DFT results

When the reaction MoOCl4 → MoOCl3* + Cl* at a full inhibitor layer of trimethoxy(propyl)silane (bound by Si(nPr)(OMe)3 → SiC5H13O2* + CH2O* + ½ H2; 2.0 per nm²), less one molecule per cell, on clean tungsten (110) surface (supercell area of 1.48 nm²) is calculated with optB88-vdW//r2SCAN+rVV10 (remark: not checked against measurements; other bonds change too; the reference layer relaxed to a lower form), the ΔE_rxn (separated reactants → adsorbed products) is -6.30 eV.
We ran r2SCAN ΔSCF on r2SCAN+rVV10 geometries on a surface Ir atom (bonded to H and 9 Ir; 0.1 Å above the adsorbate-free surface's top heavy atom) beside the adsorbed product of the step NH3 → NH2* + H* (NH3 dissociates at a bond to H) on adsorbate-free Ir(111) (surface concentration Γ = 0.98 nm⁻²) (remark: the product may have lower forms) and found that its Fermi-referenced Ir 4f7/2 XPS binding energy calibrated to a single measured peak is 60.57 eV, its XPS chemical shift of Ir 4f7/2 from the substrate component is -0.24 eV, its Ir 4f7/2 initial-state shift vs. the substrate line is -0.42 eV and its final-state term of ΔEB(Ir 4f7/2) relative to the substrate peak is 0.18 eV.
When an anti-aligned HfS2-on-H-MoTe2 bilayer in the AbA BaC registry (bottom-up stacking notation, uppercase anions, strained into a commensurate 1×1 cell) is calculated with optB86b-vdW (remark: not checked against measurements; rough, as the gap is nearly or fully closed; sensitive to the choice of valence shells), the d_int (distance between the layers' facing atomic planes) is 3.260 Å.
We ran PBE0-D3(BJ) on r2SCAN+rVV10 geometries on the reaction La-O + H2O → La-OH + H-O of one molecule with one La-O bond in amorphous phase of LaAlO3 (mean value for 2 representative bonds) (remark: barely checked against measurements; a learned potential made the glass; probably about 0.2 eV too low, to judge by coupled cluster on molecules; the search is unsure in glasses with a metal; many such bonds gave no path; the molecule may have easier ways to react; at some sites the attacked bond doesn't fully break; at some sites a higher saddle may lie on the way) and found that its ETS (vs. free gas + empty glass) is 0.20 eV.
When Cu_Ti in anatase O2Ti (I41/amd, #141) (charge -2, spin 1/2, about C2v symmetry, nucleus: Ti with 6 O at 1.85 to 2.01 Å, 3.72 Å from the atom with the most spin, mean of 2 alike) is calculated with DFT-HSE06 (remark: hardly checked against measurements for such a metal), the ⁴⁷Ti Fermi contact term a_iso is -0.71 MHz and the dipolar hyperfine constant T for ⁴⁷Ti (A∥ = a_iso + 2T) is -0.29 MHz.
We ran scalar-relativistic r2SCAN on an isolated pair of neutral Ar and Y atoms (lowest electronic state found) and found that its ε_HOMO(R = 1.2 Å) is -2.93 eV, its ε_HOMO(R = 1.3 Å) is -3.09 eV, its ε_HOMO(R = 1.4 Å) is -2.66 eV, its ε_HOMO(R = 1.5 Å) is -2.49 eV, its ε_HOMO(R = 1.6 Å) is -2.44 eV and its ε_HOMO(R = 1.8 Å) is -2.53 eV.
We ran B2GP-PLYP-D3(BJ)//ωB97X-D3(BJ) on the gas-phase ion-pair formation e⁻ + ZrCp2Cl → ZrCpCl⁺ + Cp⁻ + e⁻ (remark: not checked against measurements) and found that its thermochemical threshold Eth(0 K) is 9.17 eV.
When P_O in α-quartz O2Si (μ_tot(q = +3) = 0 μB, μ_tot(q = +2) = 1 μB) is calculated with DFT-r2SCAN (remark: it has rearranged away from the named sites; one charge is never the lowest (negative U); a lower electronic state was found; an unsure charge correction; one vibration describes it poorly; such values missed their lab check), the electron–phonon coupling strength (Huang–Rhys factor) in charge state +3, from the geometry of charge state +2 is 36, the effective mode energy in charge state +3, one-dimensional +3/+2 configuration coordinate is 41 meV, the electron–phonon coupling strength (Huang–Rhys factor) in charge state +2, from the geometry of charge state +3 is 110, the effective mode energy in charge state +2, one-dimensional +3/+2 configuration coordinate is 21 meV and the full width at half maximum of the emission band at 0 K for electron capture at charge +3 is 0.59 eV.
When an Al atom (in CH3Al; bonded to C, and to 3 O of the surface) of reacted AlMe3 (split into CH3Al (on O) and 2 × CH3 (on Al)) on clean (0001)-oriented α-Al2O3 surface (surface concentration Γ = 0.73 nm⁻²) is calculated with PBEsol ΔSCF on r2SCAN+rVV10 geometries (remark: not checked against measurements; other products may be lower), the Al 2p3/2 XPS binding energy relative to that of Al with 3 C neighbours in trimethylaluminium vapour is -0.58 eV.
When O at an interstitial site in low-density amorphous InGaZnO4, ρ = 5.24 g cm⁻³ (where the defect of charge 0 is a peroxide species, first O coordinated to Ga at 1.86 Å and In at 2.18 Å, second to Zn at 2.02 Å and In at 2.18 Å) is calculated with HISS (remark: a learned potential made the glass; not checked against measurements, and a related check on crystals missed; a single hole may be bound too weakly; one site in one model), the (0/−1) charge transition level below the CBM is 0.87 eV, the (−1/−2) charge transition level below the CBM is 1.60 eV, the (0/−1) charge transition level above the VBM is 2.49 eV and the (−1/−2) charge transition level above the VBM is 1.75 eV.
When Ta single atom + V_S(top) in free-standing 1H-NbS2 monolayer is calculated with rev-vdW-DF2 (remark: the same calculation in r2SCAN+rVV10 missed its lab check), the E_sheet + E_free atom − E_sheet+atom at the most stable site is 7.43 eV, the transition-state energy for penetration relative to the free atom is -5.71 eV, the formation energy at the most stable site, referenced to bulk Ta is 0.83 eV, the energy at the through-sheet saddle point with respect to bulk tantalum is 2.55 eV, the energy change from an adatom on the pristine sheet to the most stable site is 0.49 eV and the energy relative to an adatom on the pristine sheet at the transition state for passing through is 2.21 eV.
When an inhibitor layer of pyridine (bound by pyridine → pyridine*) on wurtzite CoO(0001) with 5.7 bridging OH per nm² (a model of cobalt's native oxide) (1.40 nm² cell) is calculated with optB88-vdW//r2SCAN+rVV10 (remark: r2SCAN+rVV10 missed its lab check on layers' densities and losses; this layer may not form; this method nearly closes the oxide's gap), the areal density at saturation (limit: no sites left, or further molecules bound more than 0.5 eV less strongly than the first) is 2.8 molecules per nm².